We ran DD-PBE0 on HSE06 geometries on the complex formed by Be incorporated on the Ga sublattice and Fe incorporated on the Ga sublattice in gallium mononitride (GaN) (charge 0, spin 3, about C1 symmetry, nucleus: Ga with 4 N at 1.94 to 1.96 Å, 3.22 Å from the atom with the most spin) (remark: a state with opposed spins is lower; not HSE06's ground state) and found that its CQ(⁶⁹Ga) is 2.15 MHz and its ∫(ρ↑ − ρ↓) dV over the atom's Voronoi cell is 0.010 electrons. When the complex formed by Hf incorporated on the Ga sublattice and interstitial O in monoclinic gallium sesquioxide (charge 0, spin 1/2, on the Ga site with 6 O at a mean 2.00 Å, about C1 symmetry, nucleus: Ga with 5 O at 1.86 to 2.00 Å, 2.0 Å from the atom with the most spin) is calculated with DFT-HSE06 (remark: this charge is never the stable one), the CQ(⁶⁹Ga) is 21.3 MHz, the asymmetry parameter of the electric-field-gradient (EFG) tensor is 0.37, the ∫(ρ↑ − ρ↓) dV over the atom's Voronoi cell is -0.010 electrons, the site-projected net spin of s character (PAW sphere) is -0.005 electrons, the atomic p spin population ρp (PAW sphere) is -0.008 electrons and the integrated d spin density inside the atomic PAW sphere is 0.001 electrons.